First-principles data

Al2YLaO6 in Imm2 was studied in r²SCAN, where its formation energy equals -3.67 eV per atom.
GaW3 in Pm-3n was studied in r²SCAN, where its density of states within about 0.4 eV of the Fermi level equals 0.361 states/eV per atom.
Within HSE06, Na6S2O9 in I4/mmm is found to have a calculated widest gap near the Fermi level of 4.728 eV and a calculated gap between filled and empty levels of 4.728 eV.
Ag replacing Cd (Ag_Cd) (site 4 of 4) in ZnCd4S4Se in Imm2 (1/12 substitution) was studied in PBEsol, where its calculated widest gap near the Fermi level equals 0.834 eV and its calculated gap between filled and empty levels equals 0.000 eV.
Within HSE06, neutral Mo on the Te site (Mo_Te) (next to 1 Mo and 2 W) in a sheet of MoW2S4Te2 (27-atom simulation cell) is found to have a calculated widest gap near the Fermi level of 1.404 eV, a calculated gap between filled and empty levels of 1.404 eV, a net spin moment of the cell of 2 μB and a largest spin moment on one atom of 1.987 μB.
Within PBEsol+D3(BJ), neutral Mg on the Al site (Mg_Al) in AlMg2NaS4 in I-42m (64-atom simulation cell) is found to have a net spin moment of the cell of 0.996 μB and a largest spin moment on one atom of 0.100 μB.
CoLiRb2Cl6(11-20) in P-3m1 (d_slab = 10.3 Å) was studied in HSE06, where its mean distance to the nearest neighbour equals 2.472 Å, its distance between the film's outermost nuclei equals 10.07 Å and its shortest distance between two atoms equals 2.236 Å.
Within WC, the (100) surface of Ni4Au2Sn7 in C2/m (19.7 Å film) is found to have a work function of 4.38 eV.
Within rev-vdW-DF2, Sr2RbCsCl6 in Cmmm is found to have a volume of 34.2 Å³ per atom.
Al3ZnSc3Ge2 in P-62m was studied in MACE-MPA-0 (machine-learned potential), where its formation energy equals -0.56 eV per atom.
ZnTi6As2 in P-62m was studied in HSE12s, where its calculated band gap equals 0.00 eV.
Within PBEsol+SOC, a neutral vacancy on the H sublattice (V_H) (site 1 of 3) in LiH3NI in P21 (24-atom simulation cell) (remark: doubtful: differences from other cells or methods may come from unequal k-meshes, smearings or other settings) is found to have a largest spin moment on one atom of 0.578 μB.